[r2SCAN] YMo6Se8 in #148, (10-11) face, terminated by half a plane of Y, with Se beneath: azimuthally averaged tensile surface stress = -1.6 N/m
[r2SCAN] IrIn3 in #62, (0 1 1) face, In-terminated, with Ir beneath: azimuthally averaged tensile surface stress = 0.7 N/m
[r2SCAN] BiCd2O2(AsO4) in Cmc21, (010) surface, ending in 2 O over OAs: azimuthally averaged tensile surface stress = 0.7 N/m
[r2SCAN] Ca3Ni7B2 in #166, (10-11) face, terminated by half a plane of Ca, with Ni, Ca and B beneath: azimuthally averaged tensile surface stress = 2.1 N/m